Hf2S (P63/mmc, no. 194)
functional: r²SCAN
magnetization M: 0.00 μ_B/atom

Ba2Ru2HgAs2 (Amm2, no. 38)
functional: r2SCAN+rVV10
density ρ: 7.54 g cm⁻³
energy above the convex hull of competing phases: 74 meV atom⁻¹
E_coh: 4.27 eV per atom
N(EF): 0.61 per eV per atom

LaMgGeSb (P4/nmm, no. 129)
functional: r2SCAN+rVV10
magnetization M: 0.00 μ_B/atom

CuCr2O7 (C2/c, no. 15)
functional: r²SCAN
remark: the magnetic order is undecided
magnetization M: 0.00 μ_B/atom

Chevrel-phase HgMo6S8, (11-20) slab
functional: r²SCAN
surface energy σ: 0.56 J/m²

Ac3In (Pm-3m)
functional: r2SCAN+rVV10
magnetization M: 0.00 μ_B/atom

BaLaNi2N2 (Pmn21), (010) surface, no spin
functional: r²SCAN
surface energy σ: 0.43 J/m²

KThPt2 (Pmmn)
functional: r²SCAN
magnetization M: 0.00 μ_B/atom

LaPt (P-6m2, no. 187)
functional: r2SCAN+rVV10
magnetization M: 0.00 μ_B/atom

high-temperature BaSiO3
functional: r2SCAN+rVV10
density ρ: 4.49 g cm⁻³
energy above the convex hull of competing phases: 7 meV atom⁻¹
E_coh: 6.39 eV per atom
lab value: density 4.399 g/cm³ (orthorhombic, 298 K)

SrIrBe2 (R-3m), (0001) surface
functional: r²SCAN
work function: 2.20 eV

BaPd2Ga2 (C2/c, no. 15)
functional: r²SCAN
formation energy: -0.72 eV per atom

CaPb3 (Pm-3m, no. 221)
functional: GGA-PBE
magnetization M: 0.00 μ_B/atom

H|Si6|H at +1.5% strain with 8.5×10¹² holes per cm²
functional: LDA (charged gate)
energy-gap Stark shift: -77 meV
gate bias: -1.06 V
t_CET: 1.82 nm

BaTaO2N (P4/mmm)
functional: r²SCAN
r2SCAN electronic dielectric constant: 8.11

CuNbMoS4 (Pmm2, no. 25)
functional: r²SCAN
V/N: 19.3 Å^3/atom

NaNbSeS (P63mc, no. 186)
functional: HSE
computed Eg^dir: 1.64 eV

HfZrReCu (F-43m, no. 216)
functional: r2SCAN+rVV10
density ρ: 12.51 g cm⁻³
E_coh: 6.46 eV per atom
N(EF): 0.658 per eV per atom

Tl2Sn2S3 (C2/c, no. 15)
functional: r2SCAN+rVV10
density ρ: 6.46 g cm⁻³
energy above the convex hull of competing phases: 6 meV atom⁻¹
E_coh: 3.46 eV per atom
lab value: Tl2Sn2S3 (monoclinic): density 6.55 g/cm³ (X-ray)

BaZnGe (P-6m2, no. 187), spin polarisation off
functional: GGA-PBE
formation energy: -0.50 eV per atom

K2Ge2O3 (I213, no. 199)
functional: HSE
computed Eg^dir: 2.51 eV

PbCu2SiS4 (P3121, no. 152)
functional: HSE
computed bandgap energy: 2.30 eV
lab value: PbCu2SiS4 (α, trigonal): band gap 1.69 eV

BiBO3 (P21/c, no. 14)
functional: HSE
computed Eg^dir: 4.43 eV

BiOF (P-43m, no. 215)
functional: GGA-PBEsol
magnetization M: 0.00 μ_B/atom